Within r²SCAN, an In atom (bonded to 5 O; 2.03 Å from the defect) at an O vacancy (charge +2; the missing O was bonded to 3 In and 1 Ga; nearest metals In at 2.0 Å, In at 2.0 Å, Ga at 2.2 Å, In at 2.6 Å and Ga at 3.7 Å) in amorphous oxide of In and Ga in the atomic ratio 3:1 (remark: not checked against measurements; a learned potential made the glass; without the cell's charged background, about 0.2 eV higher per unit of positive charge; with the core hole its sign may differ) is found to have an initial-state In 1s binding-energy shift (relative to its element's mean in the defect-free film) of 0.07 eV and an initial-state In 1s binding-energy shift (relative to the same atom without the defect) of 0.10 eV.

An In atom (bonded to 6 O; to 5 O without the defect; 3.51 Å from the defect) at an O vacancy (charge +2; the missing O was bonded to 1 In and 3 Ga; nearest metals Ga at 1.8 Å, Ga at 2.3 Å, In at 2.8 Å, Ga at 3.2 Å and Ga at 3.5 Å) in amorphous oxide of In and Ga in the atomic ratio 1:2 was studied in r²SCAN (remark: not checked against measurements; a learned potential made the glass; without the cell's charged background, about 0.2 eV higher per unit of positive charge; with the core hole its sign may differ), where its initial-state In 1s binding-energy shift (relative to its element's mean in the defect-free film) equals 0.08 eV and its initial-state In 1s binding-energy shift (relative to the same atom without the defect) equals 0.24 eV.

An In atom (bonded to 6 O; 2.86 Å from the defect) at an O vacancy holding two H (charge +2; as one H on metal and a hydroxyl; the missing O was bonded to 2 In and 2 Ga; nearest metals Ga at 2.0 Å, In at 2.3 Å, Ga at 2.3 Å, In at 3.0 Å and In at 3.3 Å) in amorphous oxide of In and Ga in the atomic ratio 1:1 was studied in r²SCAN (remark: not checked against measurements; a learned potential made the glass; without the cell's charged background, about 0.2 eV higher per unit of positive charge; with the core hole its sign may differ), where its initial-state In 1s binding-energy shift (relative to its element's mean in the defect-free film) equals -0.29 eV and its initial-state In 1s binding-energy shift (relative to the same atom without the defect) equals 0.32 eV.

An In atom (neighbours O at 2.00, 2.03, 2.04 and 2.16 Å; nearest metal Ga at 3.07 Å; 2.23 Å from the defect) at an O vacancy (charge +2; the missing O was bonded to 4 In; nearest metals In at 2.2 Å, In at 2.5 Å, In at 2.6 Å, In at 2.7 Å and In at 3.1 Å) in In-Ga-Zn oxide (amorphous, 3:1:1 metal atomic ratio) was studied in r²SCAN (remark: not checked against measurements; a learned potential made the glass; without the cell's charged background, about 0.2 eV higher per unit of positive charge; with the core hole its sign may differ), where its initial-state In 1s binding-energy shift (relative to its element's mean in the defect-free film) equals 0.69 eV and its initial-state In 1s binding-energy shift (relative to the same atom without the defect) equals 0.80 eV.

Within r²SCAN, an In atom (bonded to 6 O; 3.80 Å from the defect) at an O vacancy holding two H (charge +2; as one H on metal and a hydroxyl; the missing O was bonded to 2 In and 1 Ga; nearest metals In at 2.0 Å, In at 2.1 Å, Ga at 2.8 Å, Ga at 3.0 Å and Ga at 3.4 Å) in In-Ga-Zn oxide (amorphous, 3:2:1 metal atomic ratio) (remark: not checked against measurements; a learned potential made the glass; without the cell's charged background, about 0.2 eV higher per unit of positive charge; with the core hole its sign may differ) is found to have an initial-state In 1s binding-energy shift (relative to its element's mean in the defect-free film) of 0.03 eV and an initial-state In 1s binding-energy shift (relative to the same atom without the defect) of -0.01 eV.

Within r²SCAN, an In atom (bonded to 5 O; 3.82 Å from the defect) at an O vacancy holding one H (charge -1; as H on metal; the missing O was bonded to 2 In and 1 Ga; nearest metals In at 1.9 Å, In at 2.0 Å, Ga at 2.8 Å, In at 3.4 Å and In at 3.4 Å) in amorphous oxide of In and Ga in the atomic ratio 2:1 (remark: not checked against measurements; a learned potential made the glass; it may ionize in a larger cell; metals trap two of the electrons, and in HSE06 such forms are almost never as stable as charge +1; includes a lasting rearrangement of the glass; without the cell's charged background, about 0.2 eV higher per unit of positive charge; with the core hole its sign may differ) is found to have an initial-state In 1s binding-energy shift (relative to its element's mean in the defect-free film) of -0.40 eV and an initial-state In 1s binding-energy shift (relative to the same atom without the defect) of -0.48 eV.

Within r²SCAN, an In atom (bonded to 5 O; to 6 O without the defect; 2.49 Å from the defect) at an O vacancy (charge 0; the missing O was bonded to 4 In; nearest metals In at 2.0 Å, In at 2.0 Å, In at 2.5 Å, In at 2.6 Å and In at 3.3 Å) in amorphous oxide of In and Zn in the atomic ratio 2:1 (remark: not checked against measurements; a learned potential made the glass; it may ionize in a larger cell; includes a lasting rearrangement of the glass; with the core hole its sign may differ) is found to have an initial-state In 1s binding-energy shift (relative to its element's mean in the defect-free film) of 0.24 eV and an initial-state In 1s binding-energy shift (relative to the same atom without the defect) of 0.28 eV.